DFT results

BLYP run on Cs2AcLaTeS3 (Pm) finished: harmonic average of the effective mass of holes over crystal directions = 0.764 mₑ
DFT-r2SCAN run on Mo2TaS2Se4 (P3m1) finished: calculated E_gap = 0.00 eV
DFT-r2SCAN run on La2Zn2GeSn (Amm2) finished: density of states within about 0.4 eV of the Fermi energy = 0.577 states/eV per atom
MACE-MPA-0 (machine-learned potential) run on AgAuTi4 (P4/mmm) finished: formation energy = -0.20 eV atom⁻¹
DFT-HSE06 run on PdAu2Cr (P4/mmm) finished: formation energy = -0.23 eV atom⁻¹
DFT-PBEsol run on Al3CuLa3Ge2 (P-62m) finished: elastic stiffness coefficient c33 = 141.9 GPa, elastic stiffness coefficient c44 = 73.53 GPa, Poisson's ratio (Hill) = 0.282, isotropic aggregate VP = 4.614 km/s, polycrystalline shear wave velocity = 2.542 km/s, Debye temperature (elastic) = 301.6 K
r²SCAN+SOC run on Al2In4NSbAs4 (Pm), +1.5% uniaxial deformation along [100] finished: E_strain = 1.376 meV per atom, stress along the uniaxial loading direction (positive for tension) = 1.198 GPa
DFT-PBEsol run on Au5Mn (P-62m), 3 GPa finished: net magnetization = 0.70 μ_B/atom